DFT results

Na2Ca3Br6Cl2 in R-3m, rhombohedral
functional: r2SCAN+rVV10
field gradient Vzz (Na): -0.29 ×10²¹ V/m²
field gradient's asymmetry (Na): 0.00
quadrupole coupling size (Na): 0.739 MHz
highest NQR line (Na): 0.369 MHz
field gradient Vzz (Ca): -0.60 ×10²¹ V/m²
field gradient's asymmetry (Ca): 0.12